Calculated properties

PtAgBi6 [R-3], (11-20) surface, 3.5 Å film | MGGAC | computed band-gap energy 0.0 eV